{"compound": "PuGa₆", "space_group": "P4/nbm", "method": "r2SCAN", "partial DOS of Pu 6d states at E_F per eV and Pu atom": 0.40, "partial DOS of Pu 5f states at E_F per eV and Pu atom": 1.65, "partial DOS of Ga 4s states at E_F per eV and Ga atom": 0.025, "partial DOS of Ga 4p states at E_F per eV and Ga atom": 0.13}
{"compound": "BaCa₃Pt", "space_group": "I4mm", "method": "r2SCAN+rVV10", "partial DOS of Ba 5d states at E_F per eV and Ba atom": 0.73, "partial DOS of Ca 3d states at E_F per eV and Ca atom": 0.25, "partial DOS of Pt 5d states at E_F per eV and Pt atom": 0.034}
{"compound": "VPd₆In", "space_group": "P4/mmm", "method": "r2SCAN", "partial DOS of V 3d states at E_F per eV and V atom": 1.22, "partial DOS of Pd 4d states at E_F per eV and Pd atom": 0.47, "partial DOS of In 5s states at E_F per eV and In atom": 0.039, "partial DOS of In 5p states at E_F per eV and In atom": 0.097}
{"compound": "Hf₄C₂BiSe", "space_group": "P6̄m2", "method": "r2SCAN", "partial DOS of Hf 5d states at E_F per eV and Hf atom": 0.37, "partial DOS of C 2p states at E_F per eV and C atom": 0.052, "partial DOS of Bi 6s states at E_F per eV and Bi atom": 0.018, "partial DOS of Bi 6p states at E_F per eV and Bi atom": 0.51, "partial DOS of Se 4p states at E_F per eV and Se atom": 0.031}
{"compound": "Y₈GeTe₃S₃", "space_group": "R3̄m", "method": "r2SCAN+rVV10", "partial DOS of Y 4d states at E_F per eV and Y atom": 0.63, "partial DOS of Ge 4s states at E_F per eV and Ge atom": 0.003, "partial DOS of Ge 4p states at E_F per eV and Ge atom": 0.084, "partial DOS of Te 5s states at E_F per eV and Te atom": 0.005, "partial DOS of Te 5p states at E_F per eV and Te atom": 0.083, "partial DOS of S 3p states at E_F per eV and S atom": 0.044}
{"compound": "Ti4PdCu", "space_group": "P4/mmm", "method": "r2SCAN", "partial DOS of Ti 3d states at E_F per eV and Ti atom": 0.40, "partial DOS of Pd 4d states at E_F per eV and Pd atom": 0.19, "partial DOS of Cu 3d states at E_F per eV and Cu atom": 0.050}
{"compound": "Zr₅H₈", "space_group": "I4/m", "method": "r2SCAN", "partial DOS of Zr 4d states at E_F per eV and Zr atom": 0.60, "partial DOS of H 1s states at E_F per eV and H atom": 0.002}
{"compound": "BaLa₂P", "space_group": "R3m", "method": "r2SCAN+rVV10", "partial DOS of Ba 5d states at E_F per eV and Ba atom": 1.88, "partial DOS of La 5d states at E_F per eV and La atom": 0.84, "partial DOS of La 4f states at E_F per eV and La atom": 0.070, "partial DOS of P 3p states at E_F per eV and P atom": 0.10}
{"compound": "Ba₆Bi₂PSe", "space_group": "P2₁/c", "method": "r2SCAN+rVV10", "partial DOS of Ba 5d states at E_F per eV and Ba atom": 0.42, "partial DOS of Bi 6s states at E_F per eV and Bi atom": 0.014, "partial DOS of Bi 6p states at E_F per eV and Bi atom": 0.10, "partial DOS of P 3p states at E_F per eV and P atom": 0.052, "partial DOS of Se 4p states at E_F per eV and Se atom": 0.032}
{"compound": "YCr₄Al₈", "space_group": "I4/mmm", "method": "r2SCAN", "partial DOS of Y 4d states at E_F per eV and Y atom": 0.42, "partial DOS of Cr 3d states at E_F per eV and Cr atom": 0.40, "partial DOS of Al 3p states at E_F per eV and Al atom": 0.14}
{"compound": "CaTi₄S₈", "space_group": "R3̄m", "method": "r2SCAN", "partial DOS of Ca 3d states at E_F per eV and Ca atom": 0.11, "partial DOS of Ti 3d states at E_F per eV and Ti atom": 0.95, "partial DOS of S 3p states at E_F per eV and S atom": 0.072}
{"compound": "LaPdAuZn", "space_group": "R3m", "method": "r2SCAN", "partial DOS of La 5d states at E_F per eV and La atom": 0.78, "partial DOS of La 4f states at E_F per eV and La atom": 0.11, "partial DOS of Pd 4d states at E_F per eV and Pd atom": 0.12, "partial DOS of Au 5d states at E_F per eV and Au atom": 0.052, "partial DOS of Zn 3d states at E_F per eV and Zn atom": 0.007}
{"compound": "ZrCuGa₂", "space_group": "P4/mmm", "method": "r2SCAN", "partial DOS of Zr 4d states at E_F per eV and Zr atom": 0.73, "partial DOS of Cu 3d states at E_F per eV and Cu atom": 0.13, "partial DOS of Ga 4s states at E_F per eV and Ga atom": 0.014, "partial DOS of Ga 4p states at E_F per eV and Ga atom": 0.16}
{"compound": "Ta₂Ni₂Ir", "space_group": "P4/mbm", "method": "r2SCAN", "partial DOS of Ta 5d states at E_F per eV and Ta atom": 0.33, "partial DOS of Ni 3d states at E_F per eV and Ni atom": 0.22, "partial DOS of Ir 5d states at E_F per eV and Ir atom": 0.12}
{"compound": "V₄AuGaC₂", "space_group": "P6̄m2", "method": "r2SCAN", "partial DOS of V 3d states at E_F per eV and V atom": 0.81, "partial DOS of Au 5d states at E_F per eV and Au atom": 0.13, "partial DOS of Ga 4s states at E_F per eV and Ga atom": 0.004, "partial DOS of Ga 4p states at E_F per eV and Ga atom": 0.081, "partial DOS of C 2p states at E_F per eV and C atom": 0.033}
{"compound": "MnFeRu2", "space_group": "Imm2", "method": "r2SCAN", "partial DOS of Mn 3d states at E_F per eV and Mn atom": 0.43, "partial DOS of Fe 3d states at E_F per eV and Fe atom": 0.61, "partial DOS of Ru 4d states at E_F per eV and Ru atom": 0.91}
{"compound": "Sm2Ir3Ge5", "space_group": "Ibam", "method": "r2SCAN", "partial DOS of Sm 5d states at E_F per eV and Sm atom": 0.43, "partial DOS of Ir 5d states at E_F per eV and Ir atom": 0.35, "partial DOS of Ge 4s states at E_F per eV and Ge atom": 0.031, "partial DOS of Ge 4p states at E_F per eV and Ge atom": 0.23}
{"compound": "HfZr2Ni3PdAs4", "space_group": "Pm", "method": "r2SCAN", "partial DOS of Hf 5d states at E_F per eV and Hf atom": 0.23, "partial DOS of Zr 4d states at E_F per eV and Zr atom": 0.26, "partial DOS of Ni 3d states at E_F per eV and Ni atom": 0.18, "partial DOS of Pd 4d states at E_F per eV and Pd atom": 0.068, "partial DOS of As 4s states at E_F per eV and As atom": 0.006, "partial DOS of As 4p states at E_F per eV and As atom": 0.067}
{"compound": "Y₂Rh₃PdGe₄", "space_group": "P4̄m2", "method": "r2SCAN", "partial DOS of Y 4d states at E_F per eV and Y atom": 0.63, "partial DOS of Rh 4d states at E_F per eV and Rh atom": 0.47, "partial DOS of Pd 4d states at E_F per eV and Pd atom": 0.33, "partial DOS of Ge 4s states at E_F per eV and Ge atom": 0.023, "partial DOS of Ge 4p states at E_F per eV and Ge atom": 0.34}
{"compound": "NiPdO", "space_group": "P4/mmm", "method": "r2SCAN", "partial DOS of Ni 3d states at E_F per eV and Ni atom": 0.40, "partial DOS of Pd 4d states at E_F per eV and Pd atom": 0.56, "partial DOS of O 2p states at E_F per eV and O atom": 0.11}
{"compound": "La₄Sn₂O", "space_group": "P2₁/m", "method": "r2SCAN", "partial DOS of La 5d states at E_F per eV and La atom": 0.50, "partial DOS of La 4f states at E_F per eV and La atom": 0.055, "partial DOS of Sn 5s states at E_F per eV and Sn atom": 0.007, "partial DOS of Sn 5p states at E_F per eV and Sn atom": 0.10, "partial DOS of O 2p states at E_F per eV and O atom": 0.029}
{"compound": "LaGaAl₂", "space_group": "Cmcm", "method": "r2SCAN", "partial DOS of La 5d states at E_F per eV and La atom": 0.44, "partial DOS of La 4f states at E_F per eV and La atom": 0.065, "partial DOS of Ga 4s states at E_F per eV and Ga atom": 0.018, "partial DOS of Ga 4p states at E_F per eV and Ga atom": 0.16, "partial DOS of Al 3p states at E_F per eV and Al atom": 0.22}
{"compound": "Pd₄Pt₅Cu", "space_group": "P4/mmm", "method": "r2SCAN", "partial DOS of Pd 4d states at E_F per eV and Pd atom": 1.45, "partial DOS of Pt 5d states at E_F per eV and Pt atom": 1.49, "partial DOS of Cu 3d states at E_F per eV and Cu atom": 0.51}
{"compound": "Hf₆C₄As", "space_group": "Cmcm", "method": "r2SCAN", "partial DOS of Hf 5d states at E_F per eV and Hf atom": 0.24, "partial DOS of C 2p states at E_F per eV and C atom": 0.044, "partial DOS of As 4s states at E_F per eV and As atom": 0.001, "partial DOS of As 4p states at E_F per eV and As atom": 0.030}